DFT results

Compound  System  Functional  Remark  Result
W/TaN/W via interface, bcc W(110) on both sides, with 11 atomic planes of Ta-terminated rock-salt TaN(111)  layers named in order from the bottom, domain matching 6:5:6 in surface cells, strain within 1.3%, close-packed rows offset in azimuth by 19° then 19° relative to the preceding layer  PBEsol+SOC + Landauer transport  the same calculation in r2SCAN missed its lab check on sharp joins of pure metals; an idealized interface  area-specific resistance 4.29 fΩ m²; average probability of electron reflection 76.2 %; Landauer G/A 0.1775 ×10¹⁵ S/m²
Σ31 (7-32)[11-2] symmetric tilt grain boundary in bcc Ta  -  PBEsol+SOC + Landauer transport  the same calculation in r2SCAN missed its lab check  area-specific resistance 0.615 fΩ m²; average probability of electron reflection 52.2 %; Landauer G/A 0.8491 ×10¹⁵ S/m²
[1-100]-tilt symmetric grain boundary on (22-43) in hcp-Ti  -  r2SCAN + Landauer transport  this method missed its lab check; its magnetic state is unsure  area-specific resistance 3.27 fΩ m²; average probability of electron reflection 66.8 %; Landauer G/A 0.2044 ×10¹⁵ S/m²
[1-100]-tilt symmetric grain boundary on (11-26) in hcp-Ru  -  r2SCAN + Landauer transport  this method missed its lab check; may not be converged  area-specific resistance 0.575 fΩ m²; average probability of electron reflection 50.3 %; Landauer G/A 0.8749 ×10¹⁵ S/m²
Σ31 (7-32)[11-2] symmetric tilt grain boundary in CsCl-type RhAl  -  r2SCAN + Landauer transport  this method missed its lab check on pure metals' clean boundaries; may not be converged  area-specific resistance 3.67 fΩ m²; average probability of electron reflection 61.6 %; Landauer G/A 0.1678 ×10¹⁵ S/m²
Σ99 (557)[1-10] symmetric tilt grain boundary in fcc Au  -  PBEsol+SOC + Landauer transport  the same calculation in r2SCAN missed its lab check; a lower structure may exist; may depend on the cell's size; the boundary changed form in its last relaxation  area-specific resistance 0.244 fΩ m²; average probability of electron reflection 17.1 %; Landauer G/A 0.7013 ×10¹⁵ S/m²
W/TiN/W via interface, bcc W(110) on both sides, with 11 atomic planes of N-terminated rock-salt TiN(111)  bottom-to-top order, commensurate at 10:9:10 surface unit cells, ≤1.3% strain, close-packed directions aligned  PBEsol+SOC + Landauer transport  the same calculation in r2SCAN missed its lab check on sharp joins of pure metals; an idealized interface  area-specific resistance 2.83 fΩ m²; average probability of electron reflection 67.9 %; Landauer G/A 0.2404 ×10¹⁵ S/m²
Al-rich antiphase boundary on (1 1 1) with displacement vector 1/2[1 0 0] in fluorite PtAl2  -  PBEsol + Landauer transport  the same calculation in r2SCAN missed its lab check on pure metals' clean boundaries  area-specific resistance 0.567 fΩ m²; average probability of electron reflection 34.5 %; Landauer G/A 0.6084 ×10¹⁵ S/m²
the hcp Ru(0001) / 4 atomic planes of hcp Re(0001) / hcp Ru(0001) junction  listed from the bottom up, strained by up to 1.3%, close-packed rows parallel  LAK + Landauer transport  the same calculation in r2SCAN missed its lab check on sharp joins of pure metals; an idealized interface  area-specific resistance 0.613 fΩ m²; average probability of electron reflection 50.4 %; Landauer G/A 0.8222 ×10¹⁵ S/m²
bcc-Ta(110)/hcp-Ru(0001) interface  stacking from bottom to top, 9:11 coincidence cell, strain ≤ 0.1%, close-packed rows rotated by 5° from one crystal to the next  LAK + Landauer transport  the same calculation in r2SCAN missed its lab check; an idealized interface  area-specific resistance 0.804 fΩ m²; mean electron reflection probability for incidence from the lower Ta 56.3 %; mean electron reflection probability for incidence from the upper Ru 58.1 %; Landauer G/A 0.7110 ×10¹⁵ S/m²
asymmetric 48.9° grain boundary (1 -4 0)/(-10 -2 7) (Σ51) in bcc Nb  -  r2SCAN + Landauer transport  this method missed its lab check; may depend on the cell's size; a form of nearly equal energy has another resistance  area-specific resistance 0.740 fΩ m²; ⟨R⟩ for electrons impinging from the (1 -4 0) grain 59.1 %; ⟨R⟩ for electrons impinging from the (-10 -2 7) grain 57.9 %; Landauer G/A 0.7908 ×10¹⁵ S/m²
bcc W(110) / 7 atomic planes of N-terminated rock-salt TiN(111) / fcc Cu(111) junction  layers named in order from the bottom, domain matching 10:9:12 in surface cells, strain within 2.2%, close-packed rows offset in azimuth by 0° then 29° relative to the preceding layer  LAK + Landauer transport  the same calculation in r2SCAN missed its lab check on sharp joins of pure metals; an idealized interface  area-specific resistance 12.4 fΩ m²; mean electron reflection probability for incidence from the lower W 90.1 %; mean electron reflection probability for incidence from the upper Cu 93.4 %; Landauer G/A 0.07368 ×10¹⁵ S/m²